DFT results

The reaction TiCl4 → TiCl3* + Cl* (dissociative adsorption) on bare Co(0001) (0.84 nm² cell) was studied in r2SCAN+rVV10, where its d(Ti–Cl) at the TS (bond cleaved) equals 2.67 angstrom and its lower bound on the imaginary frequency of the transition state equals 35 cm^-1.